r²SCAN predicts that NaPt3B (space group P6/mmm) has a mass density of 13.91 g/cm3, a formation energy with respect to competing phases of -70 meV/atom, a cohesion energy of 5.37 eV/atom and a total DOS at the Fermi energy of 0.27 per eV per atom.
r²SCAN gives Pd4Se (space group P-421c) a mass density of 10.59 g/cm3, a formation energy with respect to competing phases of -7 meV/atom, a cohesion energy of 3.95 eV/atom and a total DOS at the Fermi energy of 0.45 per eV per atom. As measured, it has a density of 10.74 g/cm³ (pycnometry).